Computed values

AlGaSSe₂ [Imm2] / SG4 / average volume per atom 26.9 Å³ per atom
HgSnSTe [P2/m] / GGA-PBEsol / average volume per atom 25.3 Å³ per atom